DFT results

compound	space group	functional	result
intermetallic Ni₁₄CuZn	#38	r2SCAN	Bader volume averaged over Ni sites 10.7 Å³; Bader volume averaged over Cu sites 10.6 Å³; Bader volume averaged over Zn sites 10.3 Å³
CuAs₂Cl	#160	r2SCAN+rVV10	Bader volume averaged over Cu sites 12.2 Å³; Bader volume averaged over As sites 22.6 Å³; Bader volume averaged over Cl sites 24.4 Å³